DFT results

With PET-OMat-S+D3(BJ) (machine-learned potential), we obtain for a nanosheet of monoclinic BiSbTe3 (space group C2/m, #12) (2-layer stack) an energy of cleavage of 0.4 J/m^2. With PET-MAD-S 1.6+D3(BJ) (machine-learned potential), we obtain for a nanosheet of rhombohedral Sb2Te3 (space group R-3m, #166) (2-layer stack) an energy of cleavage of 0.4 J/m^2. With PET-OMat-S+D3(BJ) (machine-learned potential), we obtain for a sheet of Sb4S3SeTe2 (space group Pm) (3 layers) an energy of cleavage of 0.3 J/m^2. Calculations on a nanosheet of orthorhombic Cu2SO4 (space group Fddd, #70) (2-layer stack) with vdW-DF2 yield an energy of cleavage of 0.6 J/m^2. With PET-MAD-S 1.6+D3(BJ) (machine-learned potential), we obtain for a nanosheet of trigonal HfSSe (space group P3m1, #156) (2-layer stack) an energy of cleavage of 0.3 J/m^2. With LDA, we obtain for a sheet of graphite (C) (space group P63/mmc) (2 layers) an energy of cleavage of 0.2 J/m^2. Calculations on a nanosheet of bulk Janus 3R-MoSSe (2-layer stack) with SevenNet-0+D3(BJ) (machine-learned potential) yield an energy of cleavage of 0.5 J/m^2. Calculations on a nanosheet of monoclinic MoWS2Se2 (space group Cm, #8) (2-layer stack) with r²SCAN+D3(BJ) yield an energy of cleavage of 0.5 J/m^2. Calculations on a sheet of GeBi2Te4 (space group R3m) (2 layers) with r²SCAN+rVV10 yield an energy of cleavage of 0.4 J/m^2. Calculations on a sheet of MoReS4 (space group Cm) (2 layers) with optB88-vdW yield an energy of cleavage of 0.5 J/m^2. Calculations on a sheet of TiSnS4 (space group C2/m) (1 layer) with LDA yield an energy of cleavage of 0.3 J/m^2. Calculations on a sheet of WSeTe (space group P63mc) (1 layer) with rVV10 yield an energy of cleavage of 0.5 J/m^2. Calculations on a nanosheet of monoclinic BiSb3Se3Te3 (space group Pm, #6) (3-layer stack) with r²SCAN+D3(BJ) (remark: doubtful: it includes the strain energy of another functional's geometry) yield an energy of cleavage of 0.3 J/m^2. Calculations on a nanosheet of monoclinic W2Se3S (space group Cm, #8) (2-layer stack) with PBE+D3(BJ) yield an energy of cleavage of 0.6 J/m^2. With LDA, we obtain for a nanosheet of 2H-GaS (3-layer stack) an energy of cleavage of 0.1 J/m^2. With r²SCAN+D3(BJ), we obtain for a nanosheet of trigonal Sn2SeS3 (space group P-3m1, #164) (1-layer) an energy of cleavage of 0.3 J/m^2. Calculations on a sheet of ZrSnS4 (space group C2/m) (1 layer) with rev-vdW-DF2 yield an energy of cleavage of 0.3 J/m^2. Calculations on a nanosheet of orthorhombic Ti4N4Cl3Br (space group Fmm2, #42) (1-layer) with r²SCAN+D3(BJ) yield an energy of cleavage of 0.3 J/m^2. Calculations on a nanosheet of romarchite (SnO) (1-layer) with r²SCAN+D3(BJ) yield an energy of cleavage of 0.5 J/m^2. With rev-vdW-DF2, we obtain for a sheet of PtSSe (space group C2/m) (1 layer) an energy of cleavage of 0.4 J/m^2. Calculations on a nanosheet of monoclinic GaInSe2 (space group Cm, #8) (4-layer stack) with rVV10 yield an energy of cleavage of 0.5 J/m^2. With rev-vdW-DF2, we obtain for a nanosheet of monoclinic PtSnS2Se2 (space group Pm, #6) (1-layer) an energy of cleavage of 0.4 J/m^2. With PBE+D3(BJ), we obtain for a nanosheet of rhombohedral InSbTe3 (space group R3m, #160) (1-layer) an energy of cleavage of 0.5 J/m^2. Calculations on a nanosheet of rhombohedral Ga3P3H2 (space group R3m, #160) (2-layer stack) with LDA yield an energy of cleavage of 0.3 J/m^2.